compound & space group & system & method & remark & defect formation energy [eV] \\
\hline
CaRuFeSi₂ & I-4m2 & neutral missing ruthenium atom, relative to the pure elements, supercell of 25 atoms & DFT-PBEsol & - & 1.91 \\
Hf₅TaC₂ & P3m1 & neutral hydrogen interstitial, relative to the pure elements, supercell of 32 atoms & DFT-PBEsol & - & -0.81 \\
Ti₇Co₃ & P6₃mc & neutral titanium self-interstitial, 40-atom simulation cell, Ti-rich chemical potentials & DFT-HSE06 & doubtful: it includes the strain energy of another functional's geometry & 1.31 \\
Ga₆P₃As₂Sb & Pmm2 & neutral antimony self-interstitial, relative to the pure elements, supercell of 24 atoms & DFT-r2SCAN & - & 4.14 \\
Cd₃Zn₃SeTe₅ & P3m1 & neutral tellurium antisite on the zinc site (next to 1 Se and 3 Te), relative to the pure elements, supercell of 36 atoms & DFT-r2SCAN & - & 2.68 \\
ordered Ta₁.₅Nb₀.₅CN & P3m1 & neutral missing niobium atom, relative to the pure elements, supercell of 32 atoms & mBEEF & doubtful: it includes the strain energy of another functional's geometry & 2.71 \\
ordered W₀.₅Mo₁.₅N & P-4m2 & neutral missing nitrogen atom (next to 2 Mo and 4 W), relative to the pure elements, supercell of 24 atoms & DFT-PBEsol & - & 0.91 \\
MgCu2 & P63/mmc & neutral Mg vacancy, 36-atom cell, Cu-rich & DFT-r2SCAN & doubtful & 1.46 \\
fluorite plutonia & - & neutral lithium interstitial, 24-atom simulation cell, O-rich chemical potentials & DFT-PBEsol & - & 0.04 \\
Lu5Rh3 & P63/mcm & neutral Lu vacancy (8-fold site), 32-atom cell, Rh-rich & DFT-HSE06 & doubtful: it includes the strain energy of another functional's geometry & 0.03 \\
SrCaPd4In2 & P-6m2 & neutral Pd vacancy (11-fold site), 32-atom cell, from the pure elements & SevenNet-l3i5 (machine-learned potential) & - & 0.99 \\
Sr₂Au & Pnnm & neutral missing gold atom, 24-atom simulation cell, Au-rich chemical potentials & DFT-HSE06 & doubtful: it includes the strain energy of another functional's geometry & 1.53 \\
Y₄SiPTe₂ & P2/m & neutral tellurium antisite on the silicon site, relative to the pure elements, supercell of 32 atoms & DFT-PBEsol & - & -1.08 \\
Cd2HgZnS4 & P1 & neutral F interstitial, 32-atom cell, from the pure elements & MS1 & doubtful: it includes the strain energy of another functional's geometry & -1.09 \\
Sc₈Te & P-62m & neutral missing scandium atom (13-fold site), 27-atom simulation cell, Te-rich chemical potentials & DFT-r2SCAN & - & 2.15 \\
GaAl₅As₆ & P2 & neutral missing arsenic atom (next to 3 Al and 1 Ga), relative to the pure elements, supercell of 24 atoms & DFT-PBEsol & doubtful: it relaxed to a cell whose proportions differ from the given one's by over 8% & 3.64 \\